Simulation summary

| formula | system | theory | Bader charge of the Pb atom [e] | total Bader charge of the ligands [e] | outward displacement of the Pb atom [Å] | length of the Pb atom's shortest bond to the surface [Å] | number of the Pb atom's remaining bonds to the surface |
|---|---|---|---|---|---|---|---|
| (111)-oriented β-PbF2 surface | top Pb atom (originally bonded to 7 F) carrying 1 PMe3, cell area 1.35 nm² | r2SCAN+rVV10 | 1.48 | 0.19 | 0.04 | 2.49 | 3 |